Computed values

We ran SevenNet-l3i5 (machine-learned potential) on neutral interstitial P in Ga4PSb3 (#38) (32-atom cell, from the pure elements) and found that its formation energy is 1.2 eV. We ran DFT (PBEsol) on a neutral As vacancy (next to 3 Ga and 1 In) in InGa2AlAs4 (P3m1) (32-atom cell, from the pure elements) and found that its formation energy is 2.6 eV. When a neutral Zr vacancy (6-fold site) in Zr3N4 (I41/amd) (28-atom cell, N-rich) is calculated with DFT-LDA (remark: doubtful: it includes the strain energy of another functional's geometry), the formation energy is 7.1 eV. When a neutral vacant Al site in In3AlP2As2 (#6) (32-atom cell, from the pure elements) is calculated with DFT (PBEsol), the formation energy is 4.4 eV. We ran RPBE on a neutral C-on-Si antisite (site 2 of 3) in 6H-SiC (P63mc) (48-atom cell, C-rich) (remark: doubtful: it includes the strain energy of another functional's geometry) and found that its formation energy is 2.7 eV. When neutral interstitial Mo in MoWSSe3 (#8) (24-atom cell, from the pure elements) is calculated with DFT (PBE) (remark: doubtful: it includes the strain energy of another functional's geometry), the formation energy is 3.6 eV. We ran DFT (PBE) on a neutral Al interstitial in Al2O3 (R3m) (35-atom cell, Al-rich) and found that its formation energy is 6.1 eV. We ran DFT (PBE) on a neutral H interstitial in tantala (Ta2O5) (#65) (28-atom cell, Ta-rich) (remark: doubtful: it includes the strain energy of another functional's geometry) and found that its formation energy is 0.4 eV. We ran DFT (PBEsol) on neutral interstitial O in SnHf4GeSi2O16 (#115) (24-atom cell, from the pure elements) and found that its formation energy is 1.4 eV. We ran MACE-MPA-0 (machine-learned potential) on a neutral vacant W site in WTaS3Se (#156) (24-atom cell, from the pure elements) (remark: doubtful: it includes the strain energy of another functional's geometry) and found that its formation energy is 3.4 eV. When a neutral Ge-on-Mg antisite in MgGeO3 (R32) (40-atom cell, from the pure elements) is calculated with DFT (r2SCAN) (remark: doubtful: it includes the strain energy of another functional's geometry), the formation energy is 5.8 eV. We ran PET-OMat-S+D3(BJ) (machine-learned potential) on a neutral vacant Hf site in HZO (HfZrO4) (#11) (24-atom cell, from the pure elements) and found that its formation energy is 14.2 eV. When a neutral Sr vacancy in SrAg2 (Imma) (24-atom cell, Sr-rich) is calculated with DFT (PBEsol), the formation energy is 2.5 eV. When a neutral vacant Zn site (site 3 of 3) in Zn3MgO4 (#156) (32-atom cell, from the pure elements) is calculated with PBE+D4 (remark: doubtful: it includes the strain energy of another functional's geometry), the formation energy is 5.7 eV. We ran revPBE on a neutral Ga interstitial in Ga2AlSb3 (P3m1) (24-atom cell, from the pure elements) (remark: doubtful: it includes the strain energy of another functional's geometry) and found that its formation energy is 1.6 eV. We ran SevenNet-0 (machine-learned potential) on a neutral Se vacancy (site 3 of 4) in TaTi2SnSe8 (P2/m) (24-atom cell, from the pure elements) (remark: doubtful: it includes the strain energy of another functional's geometry) and found that its formation energy is 1.7 eV. We ran DFT (PBE) on a neutral N interstitial in cubic tantalum carbide (32-atom cell, Ta-rich) and found that its formation energy is 4.1 eV. We ran DFT (PBEsol) on a neutral vacant Y site (site 1 of 3) in AlGaY3N5 (#8) (30-atom cell, from the pure elements) and found that its formation energy is 7.9 eV. When a neutral vacant Zr site (next to 2 C and 4 N) in Zr2CN (#47) (under +3% of biaxial strain in the (100) plane ({110} on the underlying cubic axes), 32-atom cell, from the pure elements) is calculated with DFT (PBE) (remark: doubtful: it includes the strain energy of another functional's geometry), the formation energy is 4.9 eV. We ran PET-MAD-S 1.6 (machine-learned potential) on a neutral Ca interstitial in BaSrCa8 (P4/m) (30-atom cell, from the pure elements) and found that its formation energy is 1.8 eV. We ran MACE-MPA-0 (machine-learned potential) on a neutral vacant C site in Zr2ScCN2 (#156) (24-atom cell, from the pure elements) and found that its formation energy is 1.4 eV. We ran DFT (PBE) on a neutral H interstitial in Mn5O8 (#12) (26-atom cell, Mn-rich) (remark: doubtful: this method may have relaxed the cell to another structure than the given one) and found that its formation energy is 0.0 eV. When a neutral H interstitial in rucklidgeite (Bi2PbTe4) (28-atom cell, from the pure elements) is calculated with DFT-LDA (remark: doubtful: it includes the strain energy of another functional's geometry), the formation energy is 0.7 eV. When a neutral vacant Mo site (site 1 of 2) in molybdenum monoarsenide (MoAs) (#194) (32-atom cell, Mo-rich) is calculated with SevenNet-l3i5 (machine-learned potential), the formation energy is -0.5 eV. We ran DFT (PBE) on a neutral Cu interstitial in GaF3 (R-3c) (32-atom cell, F-rich) and found that its formation energy is 3.1 eV. When a neutral C interstitial in rutile ruthenium(IV) oxide (24-atom cell, Ru-rich) is calculated with DFT (PBEsol), the formation energy is 3.4 eV. When a neutral vacant Ga site in PbGaTa6 (#200) (32-atom cell, from the pure elements) is calculated with DFT (PBE), the formation energy is 4.0 eV. We ran optB88-vdW on a neutral vacant S site in MoSSe (#187) (24-atom cell, from the pure elements) and found that its formation energy is 3.5 eV. We ran DFT (PBE) on a neutral vacant Ag site in GaAgSbCl (#160) (28-atom cell, from the pure elements) and found that its formation energy is 0.0 eV. We ran RPBE on neutral interstitial Ga in Ga3Pd2La (#191) (36-atom cell, from the pure elements) (remark: doubtful: it includes the strain energy of another functional's geometry) and found that its formation energy is 2.2 eV. We ran rev-vdW-DF2 on a neutral H interstitial in nickel monoaluminide (NiAl) (#166) (under +1.6% of biaxial strain in the (0001) plane ({111} on the underlying cubic axes), 32-atom cell, Al-rich) (remark: doubtful: it includes the strain energy of another functional's geometry) and found that its formation energy is 0.2 eV. When a neutral Zr vacancy in ZrTiS4 (P-3m1) (24-atom cell, from the pure elements) is calculated with PET-OMat-S (machine-learned potential) (remark: doubtful: it includes the strain energy of another functional's geometry), the formation energy is 8.5 eV.